First-principles data

Crystal & Space group & Method & net magnetization [μB per atom] \\
\hline
tetragonal CrK$_4$AsP$_2$ & I4/m & r²SCAN+rVV10 & 0.25 \\